RPBE//rev-vdW-DF2 predicts that the reaction NiCp(NO)* → Ni(Cp)* + NO* on Al/Ni-terminated NiAl(110) precovered with 4.3 C2H5 per nm² (slab area 0.94 × 10⁻¹⁴ cm² per cell) (remark: the layer rearranges into a higher form than its reference, and a lower one may exist; the barrier may be too high, as the path starts above the reactants' lowest state; the reactant is unbound in this method, so this means little) has an activation energy (Ea) relative to the adsorbed reactant state of 0.80 eV.
optB88-vdW//rev-vdW-DF2 predicts that the breakup of surface-bound Mo(C6H6)2 into adsorbed Mo(C6H6) and C6H6 fragments on the (321) face of molybdenum already carrying 6.6 CO per square nanometer (slab area 1.67 × 10⁻¹⁴ cm² per cell) (remark: the same calculation in rev-vdW-DF2 missed its lab check on clean surfaces' barriers; a bond is so stretched that an adsorbate may be little more than its pieces; the saddle has no imaginary mode on a rigid slab; a lower path may have been missed) has an activation energy (Ea) relative to the adsorbed reactant state of 0.64 eV.